First-principles data

ordered GaTe0.5Se0.5 (space group R3m) by r2SCAN+D3(BJ) → lowest zone-centre optic mode frequency (negative when imaginary) 57.23 1/cm
wurtzite AlN by SevenNet-l3i5 (machine-learned potential) → lowest zone-centre optic mode frequency (negative when imaginary) 237.3 1/cm
fluorite CeO2, uniaxial strain ∥ [110]: +2% by PET-OMat-S (machine-learned potential) → lowest zone-centre optic mode frequency (negative when imaginary) 248.3 1/cm
L10 PdZn (space group P4/mmm), -0.8% uniaxial strain along [001] by DFT (PBEsol) → lowest zone-centre optic mode frequency (negative when imaginary) 181.7 1/cm
Cu3Au-type Ni3Mn by DFT (PBE) → lowest zone-centre optic mode frequency (negative when imaginary) 207.7 1/cm
WMoAgAl5 (space group P4/mmm) by DFT-LDA → lowest zone-centre optic mode frequency (negative when imaginary) 43.01 1/cm
h-ScN (space group P63/mmc) by RPBE → lowest zone-centre optic mode frequency (negative when imaginary) 200.4 1/cm
NaTi2CAs (space group P4mm) by DFT (PBEsol) → lowest zone-centre optic mode frequency (negative when imaginary) 117.0 1/cm
ordered MgS0.5Se0.5 (space group P4/mmm), uniaxial strain ∥ [110]: -1.5% by r2SCAN meta-GGA → lowest zone-centre optic mode frequency (negative when imaginary) 103.8 1/cm
NaO (space group P-62m) by DFT (PBEsol) → lowest zone-centre optic mode frequency (negative when imaginary) 148.3 1/cm, average ε∞ 2.506, n∞ (orientational average) 1.583, Δn (ne − no) 0.137
BeZnSe2 (space group P3m1), +4.5% shear strain between [0001] and [11-20] by DFT (PBE) → lowest zone-centre optic mode frequency (negative when imaginary) 72.82 1/cm, average ε∞ 6.505
TaW2CuAl7 (space group Cm) by PET-OMAD-S (machine-learned potential) → lowest zone-centre optic mode frequency (negative when imaginary) 98.98 1/cm